Computed values

r2SCAN+rVV10 gives a freestanding anatase (I41/amd) TiO2 (101) slab with 6 cation layers (2×1 in-plane supercell, bare slab, 1 Ba replacing Ti plus 1 O vacancy in a 39 Å² cell, dopants in the film's middle layers) (remark: not checked against measurements) a solution energy (taking up rock-salt BaO and giving off rutile TiO2) of 0.883 eV per Ba and an absolute change in vacuum-level offset upon doping of 0.43 eV.
DD-r2SCAN predicts that Al on Si's site next to Zr on Si's site in α-quartz SiO2 (space group P3221) (net spin 2 μB at charge +1 and 1 μB at charge 0, in a metastable form at charge 0) (remark: it has rearranged away from the named sites; the same atoms are lower as another defect) has a ΔQ (+1/0) of 14.05 amu^½ Å and a maximum atomic displacement between charge states +1 and 0 of 1.27 angstrom.
harmonic transition-state theory on r2SCAN+rVV10//rev-vdW-DF2 gives the reaction Mo(C6H6)2* → Mo(cyclo[CCHCHCHCHCH])(C6H6)* + H* on Mo(321) precovered with 10.8 O per nm² (1.67 nm² cell) (remark: the same calculation in rev-vdW-DF2 missed its lab check on clean surfaces' barriers; includes a transfer of charge that depends on the cell, and is probably overstated; an adsorbed state may be short-lived; it may split as it lands; may be too fast, as any rise to the separated fragments isn't counted) a log10 kf(200 °C) in s⁻¹ of 5.9, a log10 kf(300 °C) in s⁻¹ of 7.0 and a log10 kf(400 °C) in s⁻¹ of 7.8.
HSE06 (relaxed in HSE06) gives H interstitial in amorphous In-Si-Zn-O (In:Si:Zn = 3:1:2) (mean of the values at the individual sites) (remark: a learned potential made the glass; not checked against measurements; in r2SCAN it would probably ionise first at some sites; a larger cell would probably lower r2SCAN's barrier at some sites) a lowest Eb, metal-bound H → OH, single hop, charge -1 of 1.03 eV.
RPBE on rescaled rev-vdW-DF2 geometries predicts that O penetration into Ru(10-11) (7 O adatoms per cell (10.6 per nm²), the least tightly bound one going from its lowest-energy absorbed state up to 2.15 Å deep to the lowest-energy one 2.15–4.3 Å deep, the rest staying on the surface) (remark: not checked against measurements; a host atom moved far off its site) has an overall activation energy (no ZPE) of 1.95 eV.
LAK on r2SCAN geometries predicts that a Zn atom (bonded to 5 O; 3.85 Å from the defect) at an O vacancy (charge +2; the missing O was bonded to 3 Ga; nearest metals Ga at 1.9 Å, Ga at 2.8 Å, Ga at 2.9 Å, Ga at 3.1 Å and Ga at 3.6 Å) in amorphous gallium-zinc oxide (5:1 Ga:Zn) (remark: such values missed their lab check; a learned potential made the glass; includes a lasting rearrangement of the glass) has a QCC C_Q for Zn-67 of 22.5 MHz.
r2SCAN on HSE06 geometries gives a substitutional Al impurity at the Hf site complexed with the Cu interstitial in monoclinic hafnium dioxide (space group P21/c) (charge +1, spin 1/2, about C1 symmetry, nucleus: O with 1 Cu at 1.90 Å, 1 Al at 2.13 Å and 2 Hf at 2.18 to 2.25 Å, 1.9 Å from the atom with the most spin) a quadrupolar coupling constant χ of oxygen-17 of -3.39 MHz and a net unpaired spin inside the atomic Voronoi polyhedron of 0.114 electrons.
rev-vdW-DF2 gives the reaction Rh(CH2CHCHCH2)(Cp)* → Rh(CH2CHCHCH2)* + (Cp)* on Rh(111) precovered with 1.9 (Cp) per nm² (1.57 nm² cell) (remark: this method missed its lab check on clean surfaces' barriers; an adsorbate's ring lies on the surface, and has nearly left its metal; an adsorbed state may be short-lived; no saddle, as the path falls straight to the products; the top lies below the separated reactants or products) an Ea along the proposed path (from the adsorbed reactant) of -0.03 eV.
r2SCAN predicts that Al on Zn's site next to a vacancy of S in zinc-blende ZnS (space group F-43m) (in its lowest form at each charge) (remark: the pair may not be bound; not checked against measurements) has a relaxation volume for q = +1, EF at the VBM of -6.5 Å^3, a trace of the relaxation volume tensor for q = +1, EF at the CBM of 2.9 Å^3, a (dE_f/dε_∥)_min over orientations, (001) biaxial strain, tension positive, q = +1, EF = E_VBM of 4 meV/%, a largest (most positive) strain derivative of the formation energy among defect orientations, (001) biaxial tension, charge state +1, Fermi level at the valence band maximum of 69 meV/%, a rate of change of the formation energy with uniaxial-stress tensile strain along [110], q = +1, Fermi energy at the valence band edge, lowest value over orientations of -4 meV/% and a max ∂E_form/∂ε for [110] uniaxial stress, tension positive, maximum taken over orientations, charge state q = +1, εF = VBM of 70 meV/%.
PBEsol on HSE06 geometries gives a substitutional Ga impurity at the Zr site in m-zirconium oxide (charge 0, spin 1/2, about C1 symmetry, nucleus: O with 1 Ga at 1.91 Å and 2 Zr at 2.03 to 2.15 Å, 2.74 Å from the atom with the most spin) (remark: a lower, rearranged state exists) an a_iso(¹⁷O) of -3.76 MHz, an electron–nuclear dipolar coupling constant T for ¹⁷O (A∥ = A_iso + 2T) of -8.59 MHz, a quadrupolar coupling constant χ of oxygen-17 of -1.83 MHz and a net unpaired spin inside the atomic Voronoi polyhedron of 0.053 electrons.
optB88-vdW//rev-vdW-DF2 predicts that splitting of Al(C2H5)2Cl* into Al(C2H5)Cl* + C2H5* on the mixed aluminum/ruthenium-terminated RuAl(110) surface (remark: the same calculation in rev-vdW-DF2 missed its lab check) has a transition-state energy relative to the adsorbed reactant of 0.18 eV and an apparent activation barrier, referenced to the gas-phase reactant of -2.11 eV.
ωB97M-V/C-PCM//B3LYP-D4 with no outer waters gives C5H7O2⁻ binding to [Ni(C5H7O2)(H2O)4]⁺ in water to give [Ni(C5H7O2)2(H2O)2] with release of 2 H2O (ligand, in any protonation state: acetylacetonate) (remark: the same calculation in ωB97M-V/SMD missed its lab check) a log10 of the complex formation constant at 25 °C of 14.5.